Computed values

Within r2SCAN+rVV10, Pnnm PtO2(010) on P63/mmc MoSe2(0001) is found to have a work of interfacial separation of 0.42 J m⁻², a minimum interfacial distance of 2.84 Å and a dipole-induced potential shift at the interface of 2.00 eV.

Within r²SCAN, crystalline WC on amorphous Al2O3 with 4.5 O/nm² between them (remark: a learned potential made the glass; this method failed its lab check) is found to have an effective work function of 5.521 eV.

Within dielectric-dependent PBE0, the a-TaYO₄–GaN interface (remark: a learned potential made the glass) is found to have a calculated dielectric film band gap (Eg) of 5.933 eV.

Within r²SCAN, the Na/InAlAs₂ (001) interface is found to have an energy per unit interface area of -0.93 J m⁻².

largely disordered CdPt on a-HfSiO₄, interfacial oxygen 7 nm⁻² was studied in r²SCAN (remark: a learned potential made the glass), where its Φm of the separated electrode equals 4.567 eV.

R-3m Ba3As2O8(0001) on P63/mmc MoS2(0001) was studied in r2SCAN+rVV10, where its work of interfacial separation equals 0.34 J m⁻², its minimum interfacial distance equals 3.47 Å and its dipole-induced potential shift at the interface equals -0.42 eV.

the GeSn (Sn content 6.25%)–InGaP (In content 37.5%) heterointerface on a (110) Ge substrate was studied in HSE06 with spin–orbit coupling, where its valence band lineup (Ge₀.₉₃₇₅Sn₀.₀₆₂₅ measured from In₀.₃₇₅Ga₀.₆₂₅P) equals 1.117 eV, its calculated band gap of Ge₀.₉₃₇₅Sn₀.₀₆₂₅ equals 0.482 eV and its calculated band gap of In₀.₃₇₅Ga₀.₆₂₅P equals 1.941 eV.

Within r2SCAN with HSE06 band edges, crystalline Zr₃YN₄ on a-Al₂O₃, interfacial oxygen 7 nm⁻² (remark: a learned potential made the glass; doubtful) is found to have a hole injection barrier of 3.201 eV.

Within r2SCAN+rVV10, Mg(OH)₂ (0001)/Mo (110) (remark: this method missed its lab check) is found to have an out-of-plane ε∞ of the film of 2.56.

Within r2SCAN+rVV10, Al3Sc(111) on B-ended ScB2(0001) (aluminium diboride structure) is found to have a work of separation (WoS) of 4.05 J m⁻², a work of adhesion (capped at twice the metal surface energy) of 3.00 J m⁻², a Young's contact angle of 0 ° and an interfacial spacing d of 1.83 Å.

Within r²SCAN, the TiCu₂Al/InGaAs₂ (110) interface is found to have an energy per unit interface area of 0.86 J m⁻².

Within r²SCAN, crystalline Cu₃Ru on a-Al₂O₃, interfacial oxygen 2 nm⁻² (remark: a learned potential made the glass) is found to have a Φm of the separated electrode of 5.550 eV and a work per unit area to separate the interface without relaxation of 1.810 J m⁻².

Fm-3m ScAs(100) on R-3m KPrS2(10-14) was studied in r2SCAN+rVV10 (remark: this method failed a lab check: work of separation), where its work of interfacial separation equals 0.56 J m⁻².

Within HSE06, As substituting for Si at the Si(110)/SiO₂ interface (graded model) (1.59×10¹⁴/cm²) (remark: another sort of site lies lower; a nearly equal site gives another shift; an idealized interface; this method failed its lab check) is found to have an interface segregation energy E_seg with respect to bulk Si of 0.03 eV.

Bi (0001) deposited on MoO₃ (100) was studied in r2SCAN+rVV10 with HSE06 band edges (remark: this method failed a lab check: a barrier's change between two metals on one substrate), where its electron injection barrier equals 0.29 eV and its hole injection barrier equals 2.91 eV.

Nb₃B₂ (100)/PtSi (101) was studied in r2SCAN+rVV10, where its work of interfacial separation equals 3.76 J m⁻², its minimum interfacial distance equals 2.07 Å and its contact potential difference (CPD) equals -1.19 eV.

Within r2SCAN+rVV10, P-1 HfZrO4(001) on Im-3m Mo(100) (remark: this method missed its lab check) is found to have an out-of-plane static dielectric constant of the film material (bulk value) of 15.5 and an optical dielectric constant of the film's bulk crystal along the film normal of 4.53.

Within r2SCAN+rVV10, P-3m1 TiTe2(0001) on R-3 CrI3(0001) is found to have a minimum interfacial distance of 3.81 Å and a dipole-induced potential shift at the interface of 0.06 eV.

As-doped TaSi₂(101̄0)/Si(001) interface (As on Si site) (1.12×10¹⁴/cm²) was studied in HSE06 (remark: the contact is strongly strained; the reference site may not be converged; an idealized interface; the same calculation in r2SCAN failed its lab check), where its interface segregation energy E_seg with respect to bulk Si equals -0.91 eV, its interfacial segregation energy relative to bulk TaSi₂ equals -0.99 eV and its site energy inside TaSi₂ with respect to that inside Si equals 0.07 eV.

Within r2SCAN+rVV10 with HSE06 band edges, Pm-3n Nb3Te(111) on P-3m1 HfSe2(0001) (remark: this method failed a lab check: a barrier's change between two metals on one substrate) is found to have an electron injection barrier of 0.17 eV and a hole injection barrier of 0.83 eV.

Ir on BP(001) was studied in r2SCAN with HSE06 band edges (remark: this method failed a lab check: a barrier's change between two contacts on one III–V crystal; this method failed a lab check: a barrier's change between two nitrides or other such compounds on Si or Ge), where its electron injection barrier equals 1.18 eV and its hole injection barrier equals 0.77 eV.

Within r2SCAN+rVV10, Ir (111)/Sc-terminated aluminium diboride-structured ScB₂ (0001) is found to have an interfacial spacing d of 2.27 Å.

Within r2SCAN+rVV10 with HSE06 band edges, Pt (001)/Ga₂O₃ (112̄0) (corundum type) is found to have an electron injection barrier of 1.23 eV. As measured, Pt on Ga2O3 (β) has a Schottky barrier for electrons of 1.01 eV (single crystal, (-201) face, Richardson plot).

Within r²SCAN, Bi-doped WSi₂(110)/Si(111) interface (Bi on Si site) (1.95×10¹⁴/cm²) (remark: the contact is strongly strained; a lone dopant may differ; an idealized interface; this method failed its lab check) is found to have an interface segregation energy E_seg with respect to bulk Si of -0.92 eV, an interfacial segregation energy relative to bulk WSi₂ of -4.50 eV and a site energy inside WSi₂ with respect to that inside Si of 3.57 eV.